Simulation summary

compound & case & method & remark & q(EF = E_VBM), Si0.25Ge0.75 [e] & q(EF = E_CBM), Si0.25Ge0.75 [e] \\
\hline
Ge vacancy near the relaxed Si0.25Ge0.75(001)/SiO2 interface & 9.0 Å into Si0.25Ge0.75 from interface no. 2, site having 3 Ge and 1 Si atoms as bonding partners & r2SCAN & one site in one model; shallow levels aren't counted; a nearby site is lower; a lower state of another sort isn't counted & 0.00 & -2 \\